Calculated properties

| crystal | system | functional | remark | initial-state In 1s core-level binding energy shift relative to the In average in the defect-free film [eV] | change in the atom's initial-state In 1s binding energy on introducing the defect [eV] |
|---|---|---|---|---|---|
| amorphous InGaZnO4 | In atom (bonded to 6 O; 2.51 Å from the defect) at interstitial H (charge -1; as a hydroxyl; nearest metals In at 2.5 Å, In at 2.5 Å, In at 2.6 Å, Zn at 2.9 Å and Ga at 3.1 Å) | DFT (r2SCAN) | not checked against measurements; a learned potential made the glass; metals trap two of the electrons, and in HSE06 such forms are almost never as stable as charge +1; includes a lasting rearrangement of the glass; without the cell's charged background, about 0.2 eV higher per unit of positive charge; with the core hole its sign may differ | 0.21 | 0.55 |